r2SCAN gives triclinic CaMo2O7 [P-1] an atomic volume of 12.9 Å^3/atom.